Simulation summary

formula; system; method; C–C separation in the transition state (bond formed in the reaction) [Å]; lower limit for the imaginary reaction-coordinate frequency of the activated complex [cm-1]
diamond(110) surface, elsewhere covered by H; "reaction C2H2(g) → C2H2* (addition to dangling bonds; one C atom bonds to the bare site) at a bare C atom, an adjacent C capped with H, A_cell = 1.07 nm²"; r2SCAN+rVV10; 2.21; 373